Within RPBE, a film, in (001) orientation, of CuNi3Pt2 (film thickness ca. 12 Å, Miller indices {101} referred to the underlying tetragonal lattice) (remark: doubtful) is found to have an electronic density of states near the Fermi level (within about 0.2 eV) of 1.755 states/eV per atom.
P on a lattice site in a sheet of carbon (C) (sublattice concentration 1/32) was studied in RPBE (remark: doubtful: it includes the strain energy of another functional's geometry), where its ΔE_sub equals 2.93 eV.
Within DFT-LDA, TiPtS2Se2 (P3m1) is found to have a computed energy gap between occupied and unoccupied states of 0.000 eV.
A neutral Si antisite on the Ge site in monoclinic ordered Si0.5Ge0.5 (C2/m) (in-plane biaxial strain of -1%, (11-20) orientation (pseudocubic {110}), 36-atom simulation cell, Si-rich growth conditions) was studied in DFT (PBE) (remark: doubtful: it includes the strain energy of another functional's geometry), where its E_form equals -0.01 eV.
Within HSE06+D3(BJ), Ga at the Sn position in cubic ordered Sn0.25Si0.75C (P-43m) (sublattice concentration 1/8) is found to have a computed largest energy gap near the Fermi level of 2.110 eV, a computed energy gap between occupied and unoccupied states of 0.056 eV and a maximum atom-resolved spin moment of 0.045 μ_B.
the (0 1 0) hexagonal TaTiSi2 surface (P-6m2) (7.3 Å thick film) was studied in r2SCAN meta-GGA, where its electronic density of states near the Fermi level (within about 0.2 eV) equals 0.720 states/eV per atom.
Within DFT (PBEsol), the (1 0 0) tetragonal PbSnBa2O6 surface (I4/m) (5.9 Å thick film) is found to have a surface energy of 0.82 J m⁻².
The neutral Ti vacancy (next to 4 C and 2 N) in tetragonal Ti2CN (P4/mmm) (32-atom host supercell) was studied in DFT-LDA, where its electronic density of states near the Fermi level (within about 0.4 eV) equals 0.288 states/eV per atom.
The (11-20) surface of CaCd2As2 (P-3m1) (6.6 Å film) was studied in HSE06 hybrid DFT, where its computed E_g^dir equals 0.826 eV.
orthorhombic WNbSi4 (Cmmm) was studied in DFT (PBEsol), where its mean atomic volume equals 13.9 Å3/atom.
Within optB88-vdW, the neutral F vacancy in tetragonal potassium tetrafluoroaurate (KAuF4) (I4/mcm) (24-atom cell, μ_i = μ_i(pure element)) (remark: doubtful: it includes the strain energy of another functional's geometry) is found to have an E_form of 3.18 eV.
monoclinic TaNSe (P21/c) was studied in DFT-LDA, where its mean atomic volume equals 14.1 Å3/atom.
Within WC, ZnInGaTe4 (I-4) is found to have a hole effective mass m_h* harmonically averaged over directions of 0.181 m_0.
A two-dimensional crystal of β-gallium(II) selenide (P63/mmc) (4-layer slab) was studied in PBE+D3(BJ), where its mean nearest-neighbour distance equals 2.459 Å, its thickness between the outermost atoms equals 28.75 Å and its average spacing between neighboring layers equals 7.978 Å.
rhombohedral W3Ta (R-3m) was studied in PET-OMAD-S (machine-learned potential) (remark: without LO-TO splitting), where its highest optical phonon frequency at Γ equals 209 1/cm.
Within HSE06 hybrid DFT, Cs3RbCl4 (Pm-3m) (remark: doubtful: it includes the strain energy of another functional's geometry) is found to have a mixing energy relative to CsCl and RbCl in the Fm-3m structure of 8.268 meV per atom.
orthorhombic AlPtCo2 (Pmmm) was studied in PET-OMat-S (machine-learned potential), where its G_H equals 73.16 GPa, its polycrystalline Young's modulus (Hill) equals 192.4 GPa, its ν_H equals 0.315, its polycrystalline longitudinal sound velocity equals 4.949 km s⁻¹, its S-wave velocity of the polycrystalline material equals 2.573 km s⁻¹ and its Debye temperature derived from elastic moduli equals 366.8 K.
Within DFT (PBE), rhombohedral Sn3WS8 (R-3m) is found to have a lattice parameter a of 7.511 Å and a c-axis length of 17.87 Å.
A neutral Sb antisite on the Ag site (site 3 of 4) in orthorhombic SnAg6Sb (Pmm2) (32-atom host supercell) was studied in AM05, where its electronic density of states near the Fermi level (within about 0.4 eV) equals 0.279 states/eV per atom.
monoclinic Mo3WTa (Cm) was studied in DFT (PBEsol), where its min. optical phonon freq. at Γ (imag. as negative) equals 140.4 1/cm.
the (1 1 0) B2 CdCa surface (Pm-3m) (13.3 Å thick film) was studied in DFT (PBEsol) (remark: doubtful), where its electronic density of states near the Fermi level (within about 0.2 eV) equals 0.645 states/eV per atom.
A neutral Cd antisite on the Al site in cubic Al4CdZnO8 (F-43m) (28-atom host supercell) was studied in HSE03 (remark: doubtful), where its computed largest energy gap near the Fermi level equals 3.293 eV and its net spin magnetization integrated over the cell equals 0.981 μ_B.
The (11-20) surface of rhombohedral zinc silicon phosphide (ZnSiP2) (R3m) (3.8 Å thick film) was studied in DFT (PBE) (remark: doubtful: it includes the strain energy of another functional's geometry), where its surface energy equals 0.43 J m⁻².
Within DFT (PBE), a neutral H interstitial in KCrO2 (C2/m) (32-atom cell, from the pure elements) is found to have an E_form of 2.01 eV.
Within r2SCAN meta-GGA, Sr at the K position in rhombohedral NbTaLiKO6 (R3) (sublattice concentration 1/4) (remark: doubtful) is found to have a ΔE_sub of -1.88 eV.
Within DFT (PBE), In7P5As2 (R3m) is found to have a lattice parameter a of 4.261 Å and a c-axis length of 73.03 Å.
A neutral Sc antisite on the Bi site in hexagonal BiScO2S (P-6m2) (30-atom cell, μ_i = μ_i(pure element)) was studied in DFT (PBEsol), where its E_form equals -5.47 eV.
The (110) surface of SnPbS2 (P4/mmm) (8.8 Å film) was studied in LAK (remark: doubtful: it includes the strain energy of another functional's geometry), where its surface energy equals 0.22 J m⁻².
the (0001) 2H-elemental silver surface (9.6 Å thick film) was studied in WC (remark: doubtful: it includes the strain energy of another functional's geometry), where its surface energy equals 0.97 J m⁻². In experiments on Ag (Fm-3m), the mean surface energy is 1.14 J/m².
the (1 0 0) tetragonal ordered Sn0.5Ge0.5O2 surface (P-421m) (6.9 Å thick film) was studied in DFT (PBEsol), where its electron affinity equals 6.24 eV.
Within PBE+D3(BJ), the (1 0 0) tetragonal MgK2Cl4 surface (I4/mmm) (4.9 Å thick film) is found to have an electron affinity of 1.89 eV.
A two-dimensional crystal of monoclinic SnGeS2Se2 (P2/m) (3-layer slab) was studied in PBEsol+D3(BJ), where its electron affinity equals 5.59 eV.